Within GFN1-xTB (tight binding), Zr3SSe5 (P3m1, No. 156) (remark: doubtful: it relaxed to a cell whose proportions differ from the given one's by over 8%) is found to have a computed band-gap energy of 0.1 eV.